With harmonic transition-state theory on RPBE//rev-vdW-DF2, we obtain for SiH2Br2* dissociation to SiHBr2* + H* over the hexagonal MoSi2(10-11) surface with Si termination (remark: the surface itself rearranges; a bond is so stretched that an adsorbate may be little more than its pieces; the saddle is mainly another motion than the bond's breaking; further bonds break past the saddle) a log10 of the reverse rate constant in s⁻¹ at 300 °C, per site at unit coverages of 5.0.
Calculations on the gas-phase protolysis Hf(N(CH3)2)3Cp + CH3OH → Hf(N(CH3)2)3(CH3O) + CpH with transition-state theory with Eckart tunneling on PBE0-D3(BJ)//ωB97X-D3(BJ) (remark: the same calculation in ωB97M-V missed its lab check on rates; part of the path wasn't followed, so the barrier may be higher) yield a log10(k∞/cm³ molecule⁻¹ s⁻¹) at 100 °C of -21.0, a log10(k∞/cm³ molecule⁻¹ s⁻¹) at 200 °C of -19.7, a log10(k∞/cm³ molecule⁻¹ s⁻¹) at 300 °C of -18.9 and a log10(k∞/cm³ molecule⁻¹ s⁻¹) at 400 °C of -18.2.
With rev-vdW-DF2, we obtain for the O-transfer step from adsorbed POF3 to the Pt(111) surface, POF3* → PF3* + O* (remark: this method missed its lab check; the barrier may be too low, as DFT didn't follow the whole path) a transition-state energy relative to the adsorbed reactant of 0.66 eV and an apparent activation energy relative to the gas-phase reactant of 0.36 eV.
Calculations on HF-induced Si–Si bond breaking in the water-solvated silicon model cluster SiH3-SiH3 (4 additional explicit water molecules, 1 M etchant, associative mechanism) with ωB97M-V/C-PCM//B3LYP-D4 (remark: this method missed its lab check) yield a ΔG of the reactant complex vs. separated reactants (25 °C) of 34.1 kJ/mol, a free energy of activation from the separated reactants to the first transition state at 25 °C (Si–F bond formation with 2 hydrogen transfers) of 98.1 kJ/mol, a Gibbs free energy of the intermediate (adduct) relative to the separated reactants at 25 °C of 92.5 kJ/mol and a G_rel of the product complex (25 °C, reference: infinitely separated reactants) of -57.7 kJ/mol.
Calculations on H3PO4-assisted hydrolysis of the Si–O bond in Si(OH)3-OGa(OH)2(H2O) (gallium silicate cluster model) in aqueous solution (3 additional explicit water molecules, 1 M etchant, associative mechanism) with r2SCAN-D4/SMD//B3LYP-D4 (remark: this method missed its lab check; includes the metal's uptake of water; the metal may hold too few waters; forms with a further bridge, which can be much lower, were left out) yield a free energy of activation from the separated reactants to the first transition state at 25 °C (Si–O bond formation with 2 hydrogen transfers) of 28.4 kJ/mol, a Gibbs free energy of the intermediate (adduct) relative to the separated reactants at 25 °C of 9.6 kJ/mol and a relative free energy of TS2 at 25 °C (Si-O cleavage, separated reactants taken as zero) of 25.8 kJ/mol.
With ωB97M-V//ωB97X-D3(BJ), we obtain for the product complex of the gas-phase protolysis InCp + HCl → InCl + CpH (singlet state) (remark: not checked against measurements) a H − H(separated reactants) at 298 K of -60.3 kJ/mol.
With r2SCAN on r2SCAN+rVV10 geometries, we obtain for a surface O atom (bonded to Si, and to Hf of the adsorbate; 1.5 Å above the adsorbate-free surface's top heavy atom) beside the adsorbed product of the step Hf(NEtMe)4 → Hf(NEtMe)3* + NEtMe* on bare alpha-quartz SiO2 (0001) with a siloxane (Si–O–Si) bridged termination (coverage = 0.70/nm2) (remark: the product may have lower forms) an initial-state Bader charge of O (no core hole) of -1.43 e and a q_Bader(O) with the core hole (hole charge included) of -0.83 e.
With ωB97M-V/SMD//B3LYP-D4 with no outer waters, we obtain for the aqueous conversion of [Hg(CH2N5)2(H2O)2] (distorted seesaw, singlet, ligand bound by 2 ring N) to [Hg(CH2N5)2] (linear, singlet, ligand bound by 2 ring N) (balanced by liquid water; ligand, in any protonation state: 5-aminotetrazolate) (remark: not checked against measurements) a standard Gibbs energy change at 25 °C of -6.0 kJ/mol.
Calculations on calcium at the gallium position complexed with germanium at the gallium position in beta-Ga2O3 [C2/m] (charge +1, spin 1/2, on the Ga site with 4 O at a mean 1.84 Å and the Ga site with 6 O at a mean 2.00 Å, about C1 symmetry, nucleus: Ca with 6 O at 2.18 to 2.31 Å, part of the defect, 2.31 Å from the atom with the most spin) with HSE06 hybrid DFT (remark: the isotropic part lacks core polarization) yield a smallest-magnitude principal value of the ⁴³Ca hyperfine tensor of 1.53 MHz, a principal ⁴³Ca hyperfine coupling of middle magnitude of 2.61 MHz and a ⁴³Ca hyperfine tensor eigenvalue of largest absolute value of 2.67 MHz.
With binary-encounter-Bethe (BEB) theory on G0W0 levels//ωB97X-D3(BJ), we obtain for gaseous SnPhCl3 (name: trichloro(phenyl)tin) (remark: not checked against measurements) an incident electron energy at maximum ionization cross section of 69 eV.
With harmonic transition-state theory on r2SCAN+rVV10//rev-vdW-DF2, we obtain for the reaction of adsorbed NH3 with adsorbed iodine to form adsorbed NH2 and adsorbed HI on Al/Cu-terminated θ-CuAl2(101) (remark: the same calculation in rev-vdW-DF2 missed its lab check on barriers; only an estimate, as no saddle converged) a log10 of the forward reaction rate per site in s⁻¹ at unit coverages and 200 °C of -4.2, a log10 of the forward reaction rate per site in s⁻¹ at unit coverages and 300 °C of -1.2, a log10 of the forward reaction rate per site in s⁻¹ at unit coverages and 400 °C of 0.8 and a log10 of the reverse rate constant in s⁻¹ at 300 °C, per site at unit coverages of 10.6.
Calculations on sulfur at the arsenic position complexed with the gallium vacancy in CuAu-I ordered InGaAs2 [P-4m2] (In and Ga in alternate (001) planes (the real alloy is mostly random), charge -2, atom: As with 1 Ga at 2.43 Å and 2 In at 2.59 Å, 2.2 Å from the defect) with HSE06 ΔSCF on r2SCAN geometries (remark: such values missed their lab check; one k-point can split like atoms by about 0.3 eV) yield a change in arsenic 3d binding energy from its perfect-crystal value of -1.03 eV.
Calculations on an O atom (bonded to 2 In and 1 Ga at 1.83 to 2.20 Å) in indium gallium oxide (amorphous, 2 In per 1 Ga) (sample 3, generated by quenching, no defect introduced) with r2SCAN meta-GGA (remark: such values missed their lab check; a learned potential made the glass; the sign means little, as η is near 1) yield a ¹⁷O quadrupolar coupling constant C_Q of -4.44 MHz and an EFG asymmetry parameter η of 0.92.
With r2SCAN on r2SCAN+rVV10 geometries, we obtain for intact adsorbed GeCl4 on bare Ir(111) (coverage 0.98 per nm²) (remark: partly dissociated, with a bond stretched by over 18%; at best metastable, as a reacted form is lower) a work function (WF) of the surface with the adsorbed species of 5.72 eV.
Calculations on the recoil ejection of F from the surface of initially bare monoclinic HfO2(-111), then modified (added HF: 0.8 per nm²) (kick along the outward normal to the F atom, which has 2 F-Hf bonds to the surface and lies 0.81 Å below the highest atom, 1.31 nm² cell at 0 K) with RPBE on r2SCAN geometries (remark: not checked against measurements) yield an energy cost of removing a neutral fluorine atom with all atomic positions fixed of 7.00 eV.
With r2SCAN meta-GGA, we obtain for the P21/c monoclinic phase of Hf0.5Zr0.5O2 with Sr dopants at 6.25% of cation sites and charge-neutralizing O vacancies at 3.12% of sites (in-plane cell vectors of the polar phase's (001) plane scaled by 0% biaxial strain, own orientation of lowest energy, one special quasi-random Hf15Zr15Sr2O62 cell) (remark: not checked against measurements) an energy relative to the polar orthorhombic Pca2_1 film of -23.4 meV per formula unit.